DFT results

Cs₃IO₅ [No. 63]
functional: r²SCAN
phonon cutoff frequency: 764 cm^-1
highest Γ-point LO phonon wavenumber: 764 cm^-1